thermal ALD MoSi$_{2}$ from MoCl$_{5}$ + SiH$_{3}$Cl (in that order) on Mo/Si-terminated tetragonal MoSi$_{2}$(110), doses: 10 Pa for 2 s then 100 Pa for 10 s, with 5 s purges / a mean-field microkinetic model on RPBE//rev-vdW-DF2 (worse than guessing on published processes) (remark: this model missed its lab check; some by-products' volatility is assumed; no growth of MoSi2; that may be false, as this functional puts deposition too far uphill; the amount may depend on the film's assumed reach) / net Mo growth per cycle at 100 °C: 0.00 atoms/nm² / net Si growth per cycle at 100 °C: 0.00 atoms/nm² / net Mo growth per cycle at 200 °C: 0.00 atoms/nm² / net Si growth per cycle at 200 °C: 0.00 atoms/nm² / net Mo growth per cycle at 300 °C: -0.0086 atoms/nm² / net Si growth per cycle at 300 °C: -0.017 atoms/nm²
thermal ALD of Mo on Mo(110) from Mo(C6H6)(CO)3, then (CH3)3CNH2, doses: 10 Pa for 2 s then 100 Pa for 10 s, with 5 s purges / a mean-field microkinetic model on optB88-vdW//rev-vdW-DF2 (worse than guessing on published processes) (remark: this model missed its lab check; the model has no sink for the precursor's carbon, so any that stays limits growth; unlimited, CVD-like growth from an endless supply of gas, with solid C favoured; the precursor alone deposits more if its residues can form a compound; not yet steady) / net Mo growth per cycle at 400 °C: 0.82 atoms/nm²